- potassium triniobate [#63]: r²SCAN total magnetic moment per atom 0.00 Bohr magnetons per atom